First-principles data

- alpha-quartz SiO2 (P3221), F on O's site next to interstitial H, charge +1, spin 1/2, about C1 symmetry, nucleus: O with 2 Si at 1.61 to 1.62 Å, 2.27 Å from the atom with the most spin: r²SCAN on HSE06 geometries (remark: this charge is never the stable one; in a test radical the isotropic part was over 25% off the all-electron value) isotropic ¹⁷O hyperfine coupling a -17.9 MHz, axial ¹⁷O hyperfine coupling b (A∥ = a + 2b) -6.20 MHz
- monoclinic HfO2 (P21/c), vacancy of Hf next to a vacancy of O, charge -3, spin 1/2, on the O site with 3 Hf at a mean 2.08 Å, about C1 symmetry, nucleus: O with 4 Hf at 2.10 to 2.27 Å, 2.1 Å from the atom with the most spin: DD-PBE0 on HSE06 geometries isotropic ¹⁷O hyperfine coupling a -6.62 MHz, axial ¹⁷O hyperfine coupling b (A∥ = a + 2b) -1.77 MHz, net spin on the atom (in its Voronoi cell) 0.013 electrons